First-principles data

1. Aurivillius-phase strontium bismuth tantalate (space group Cmc21), F at an interstitial site (F(i)): hybrid DFT (HSE06) (remark: the guest may have taken a host atom's site; this charge state isn't settled) F–Ta nearest-neighbour bond length for charge +5 1.99 Å, F–Ta nearest-neighbour bond length for charge +4 1.98 Å, F–Ta nearest-neighbour bond length for charge +1 2.15 Å